{"formula": "pyrochlore La2Ti2O7", "sg": "Fd-3m, no. 227", "case": "ion: H, by: interstitial, directions: 1", "xc": "a learned potential (on structures that it relaxed and DFT didn't)", "ML-potential diffusion barrier for interstitial hydrogen along the most favourable path [eV]": 0.74}